First-principles data

NbC (B1) structure at a richness in carbon of 1 | PBE surface energies in the Wulff construction | fractional area of exposed {100} planes 99.6 %
CoGa (B2) at Ga richness 0.8 | Our DFT code (PBE, five facets) | fractional area of exposed {100} planes 28.6 % | fractional area of the dominant facet family 42.0 % | mean work function ⟨φ⟩ 4.49 eV | mean surface stress 2.50 N/m
AuIn2 (C1) structure at a richness in indium of 0.25 | PBE surface energies in the Wulff construction | fractional area of exposed {100} planes 0.0 % | fractional area of the dominant facet family 42.9 %
ZrN (B1) structure at a richness in nitrogen of 0.33 | PBE surface energies in the Wulff construction | fractional area of exposed {100} planes 99.0 %
AgMg (B2) structure at a richness in magnesium of 0.5 | PBE surface energies in the Wulff construction | fractional area of exposed {100} planes 22.1 % | fractional area of the dominant facet family 70.1 %
Cu3Au-type Pd3Zr at Zr richness 0.86 | Our DFT code (PBE, five facets) | fractional area of exposed {100} planes 14.9 % | fractional area of the dominant facet family 81.4 % | facet-to-facet variation in work function 285 meV | mean surface stress 2.11 N/m
ScIr (B2) structure at a richness in iridium of 0.9 | VASP (PBEsol) | fractional area of exposed {100} planes 13.1 % | fractional area of the dominant facet family 59.2 % | mean work function ⟨φ⟩ 3.45 eV
Cu3Au-type Pd3Y at Y richness 0.32 | Our DFT code (PBE, five facets) | fractional area of exposed {100} planes 18.6 % | facet-to-facet variation in work function 356 meV | mean surface stress 0.974 N/m